Computed values

formula  space group  case  functional  remark  result  expt.
ordered CdSe0.5Te0.5(1 0 0) surface  Pmn21  film 4.4 angstroms in thickness  GLLB-SC  -  calculated energy band gap 3.81 eV  -
Ga2CS  R3m  neutral gallium vacancy (4-fold site), 28-atom simulation cell, with respect to the elemental phases  PBE+D3(BJ)  doubtful: it includes the strain energy of another functional's geometry  formation energy E_f 2.86 eV  -
YSc2In2N5  C2/m  (110) surface, 9.4 Å film  rev-vdW-DF2  -  CBM depth below vacuum 3.69 eV  -
Ga3AlAs2Bi2  Cm  -  PBE  -  V/N 28.3 Å³/atom  -
AlB2P3  P3m1  (11-20) surface, 8.5 Å film  PBE  -  CBM depth below vacuum 4.70 eV  -
Mg2In  P-62m  gold at the magnesium position (12-fold site), Au doping level: 16.7%  PBEsol  -  a-axis lattice constant 8.233 angstrom; unit cell dimension c 3.299 angstrom; avg. dopant–NN distance (12 neighbors) 3.032 angstrom; change in cell volume per atom -4.144 %  -
TaMo4(0001) surface  R-3m  film 9.1 angstroms in thickness  EAM (force field)  -  E_surf 2.65 J/m2  -
Y2PtPdBi2  R3m  (11-20) surface, 9.4 Å film  PBE  -  electron work function 3.25 eV  -
rhombohedral Sb  R-3m  (0001) surface, 11.1 Å film  PBEsol  -  mean NN distance 2.922 angstrom; slab thickness between the outermost nuclei 8.920 angstrom; separation of the closest pair of atoms 2.918 angstrom  -
TlH  -  2D form  revPBE  -  IP 4.11 eV  -
PdNiGe2(1 0 0) surface  Pmn21  film 3.6 angstroms in thickness  PBE  -  density of states within about 0.2 eV of the Fermi energy 0.547 states/eV per atom  -
low cristobalite (silicon dioxide)  -  neutral silicon vacancy, periodic cell with 24 atoms  PBEsol  -  average outward relaxation of the first-neighbor shell around the defect -0.205 angstrom; max. displacement of host atoms 0.575 angstrom  -
In2Al3PAs4  Imm2  (010) surface, 6.2 Å film  PBEsol  -  mean NN distance 2.479 angstrom; slab thickness between the outermost nuclei 4.744 angstrom; separation of the closest pair of atoms 2.381 angstrom  -
bcc tungsten(3 1 1) surface  -  film 6.7 angstroms in thickness  PET-OMAD-S (machine-learned potential)  -  E_surf 3.97 J/m2  W (bcc, Im-3m): mean surface energy = 2.8 J/m²
ordered AlP0.5As0.5  R3m  tin at the aluminum position (next to 3 As and 1 P), substituted fraction x = 1/14  PBEsol  -  a-axis lattice constant 3.951 angstrom; unit cell dimension c 19.46 angstrom; avg. dopant–NN distance (4 neighbors) 2.572 angstrom; change in cell volume per atom 0.999 %  -
Zn3S2Se  Cm  neutral sulfur vacancy (site 1 of 2), +1.2% biaxial strain in the (11-20) plane (cubic {110}), 24-atom supercell  PBE  -  average outward relaxation of the first-neighbor shell around the defect -0.159 angstrom; max. displacement of host atoms 0.657 angstrom  -